Computed values

According to DFT (r2SCAN), LaSc$_{2}$Ga$_{4}$ (Immm) has an unscreened Drude plasma frequency ħω_p of 2.94 eV, a minimum unscreened plasma energy over polarizations of 2.02 eV, a first (lowest) plasmon energy of 13.65 eV, a solar-weighted absorptance of an optically thick sample of 49 %, a fraction of daylight transmitted by a 10-nm-thick film of 31 % and a bandwidth of hyperbolic dispersion of 0.00 eV.

According to r²SCAN+rVV10, Cs$_{3}$In$_{2}$Br$_{7}$ (I4/mmm) has an imaginary dielectric function ε$_{2}$ (interband only) at 3 eV of 0.24 and an imaginary dielectric function ε$_{2}$ (interband only) at 5 eV of 1.9.

According to DFT (r2SCAN), Hf$_{4}$CN$_{3}$ (R$\bar{3}$m) has a bulk elastic modulus of 271 GPa.

According to r²SCAN+U, MnFeTi$_{2}$O$_{6}$ (P1) has a m$_{e}$* of 5.70 m_e.

At the DFT (r2SCAN) level, Mn$_{3}$Fe$_{5}$ (Cmmm) shows a rigidity modulus of 58.5 GPa, an E of 151 GPa, a Poisson coefficient of 0.29, a D$_{calc}$ of 7.47 g/cc, a bulk modulus B of 121 GPa and a universal anisotropy index A^U of 4.1.

According to r²SCAN+SOC, RbHTe (Amm2) has a valence-band spin splitting of 0.00 meV and a conduction-electron spin splitting of 1 meV.

At the DFT (r2SCAN) level, La$_{2}$Zn$_{3}$GaGe$_{4}$ (P$\bar{4}$m2) shows a modulus of the gallium nuclear quadrupole coupling e²Qq/h of 26.2 MHz and a maximum gallium nuclear quadrupole resonance (NQR) frequency of 13.1 MHz.

At the DFT (r2SCAN) level, Ta$_{5}$Mo$_{4}$Pd (P4/mmm) shows an average net Bader charge per Ta atom of 0.70 e, an average net Bader charge per Mo atom of -0.57 e and an average net Bader charge per Pd atom of -1.20 e.

At the DFT (r2SCAN) level, RbOH (P2$_{1}$/m) shows a stiffness coefficient c$_{11}$ of 42.1 GPa, a stiffness coefficient c$_{12}$ of 20.1 GPa, a stiffness coefficient c$_{13}$ of 10.2 GPa, a stiffness coefficient c$_{22}$ of 38.3 GPa, a stiffness coefficient c$_{23}$ of 8.6 GPa and a stiffness coefficient c$_{33}$ of 32.3 GPa.

According to DFT (r2SCAN), Zr$_{2}$AlSi$_{3}$ (Amm2) has an electronic DOS at the Fermi energy of 0.25 per eV per atom.

At the r²SCAN+rVV10 level, C24H32N6NiO12 (P-1) shows a depth of the opposite-spin VBM below the overall VBM of 0.34 eV and an energy of the other spin channel's band edge above the conduction band minimum of 0.00 eV.

According to DFT (r2SCAN), Nb3GaCN (P-3m1) has a plasma energy ħω_p of 3.86 eV, an RMS Fermi velocity of 4.54 ×10⁵ m/s, a ρ·λ of 16.4 ×10⁻¹⁶ Ω m², a lowest Drude plasma frequency of 1.96 eV, an ω$_{p}$,max of 4.52 eV and a ρλ product along the best axis of 12.2 ×10⁻¹⁶ Ω m².